Formula, Space group, Case, Method, Result
intermetallic Ba4ZnAg2Al, Cm, -, r2SCAN, N(E) within ~0.4 eV of EF 0.890 states/eV per atom; energy relative to the Pmm2 ordering with 50% unlike pairs -0.683 meV per atom
Ga2B5As2Sb5, R3m, -, PBEsol, N(E) within ~0.4 eV of EF 0.172 states/eV per atom
intermetallic Ba6MgZn2In3, Immm, -, PBEsol, N(E) within ~0.4 eV of EF 0.750 states/eV per atom
intermetallic Ti5Al11, P4mm, +1.2% strain applied along the [110] axis, SCAN, N(E) within ~0.4 eV of EF 0.442 states/eV per atom
NbWS3Se, P3m1, -, LAK, N(E) within ~0.4 eV of EF 0.368 states/eV per atom
HfZrTi2Si8, Pm, +1.6% biaxial strain in the (100) plane, PBEsol, N(E) within ~0.4 eV of EF 0.289 states/eV per atom; E_strain 5.990 meV per atom; mean in-plane stress σ∥ (positive = tensile) 4.076 GPa
TiMo3S4Se4, P3m1, -, r2SCAN+rVV10, N(E) within ~0.4 eV of EF 0.125 states/eV per atom
MoCoGe (molybdenum cobalt germanide), Pnma, under an applied pressure of 6 GPa, SCAN, N(E) within ~0.4 eV of EF 0.809 states/eV per atom
Hf2NiCu3AlGa, P3m1, -, PBEsol, N(E) within ~0.4 eV of EF 0.432 states/eV per atom
HfZrTaO6 (hafnium zirconium tantalum oxide), Cmcm, -, MVS, N(E) within ~0.4 eV of EF 0.542 states/eV per atom
Mo2Co3Si Laves phase, -, -, optB88-vdW, N(E) within ~0.4 eV of EF 1.170 states/eV per atom
Fe9Al2Si, P-3m1, -, r2SCAN, N(E) within ~0.4 eV of EF 0.426 states/eV per atom; spin polarisation near the Fermi level -25.14 %; Hill-averaged shear modulus GH 72.34 GPa; modulus of elasticity (Hill average) 189.8 GPa; elastic constant C11 316.4 GPa; elastic constant C12 116.9 GPa